| compound | case | theory | remark | result |
|---|---|---|---|---|
| silicon nitride wet-etch step in which aqueous H3O⁺ breaks the Si-N bond of the model cluster Si(NH2)3-NH2 by acid hydrolysis | 6 further explicit waters, etchant at 1 mol/L, associative path | r2SCAN-D4/SMD//B3LYP-D4 | this method missed its lab check; in ωB97M-V/SMD it lies below a neighboring minimum, so is no barrier from that side | G(TS2) − G(separated reactants) for H transfer at 25 °C -34.5 kJ/mol; Gibbs free energy of TS3 (2 H transfers) relative to the separated reactants at 25 °C -37.4 kJ/mol |
| amorphous In-Ga-Zn oxide (In:Ga:Zn = 2:3:1) | O atom (bonded to 2 In and 1 Zn; 3.01 Å from the defect) at an O vacancy holding one H (charge +1; as H on metal; the missing O was bonded to 1 In, 2 Ga and 1 Zn; nearest metals Ga at 1.8 Å, Zn at 2.2 Å, In at 2.4 Å, Ga at 3.1 Å and Zn at 3.5 Å) | LAK on r2SCAN geometries | such values missed their lab check; a learned potential made the glass; includes a lasting rearrangement of the glass | electric quadrupole coupling constant C_Q of the O-17 nucleus 4.88 MHz |